compound  system  method  remark  E_b (positive if bound) vs. interstitial F 6.3 Å into amorphous InGaZnO4, E_F at the valence band maximum of amorphous InGaZnO4 [eV]  fluorine binding energy with respect to interstitial F 6.3 Å into amorphous InGaZnO4 (positive = bound), Fermi level in the middle of the amorphous InGaZnO4 band gap [eV]  binding energy (positive if bound) relative to interstitial F 6.3 Å into the amorphous InGaZnO4, Fermi level at the CBM of amorphous InGaZnO4 [eV]
N on O's site with added F near the interface of amorphous Al2O3 on amorphous InGaZnO4  0.2 Å into the amorphous InGaZnO4 from interface 1  hybrid DFT (HSE06)  one site in one model; includes a wider rearrangement of the stack; its depth differs with its charge; not checked against measurements  1.59  2.90  -0.86